Calculated properties

We ran DFT-HSE06 on AuAsO₄ [#15] (remark: doubtful) and found that its m_e* is 1.98 mₑ.

We ran MEAM (force field) on the (110) facet of Ni₃Cu₇ [#12] (film thickness 10.2 Å) and found that its γ_surf is 1.54 J/m2.

We ran DFT-PBEsol on a Ga_Si center in magnesium orthosilicate [#36] (1 of 6 replaced) (remark: doubtful) and found that its net spin magnetisation per cell is 0.352 μ_B and its highest spin moment of any atom is 0.095 μ_B.

We ran DFT-PBEsol on ZrNbCo4 [F-43m] and found that its density of states within about 0.4 eV of the Fermi energy is 1.369 states/eV per atom, its DOS spin polarization near E_F is -7.46 % and its highest spin moment of any atom is 0.263 μ_B.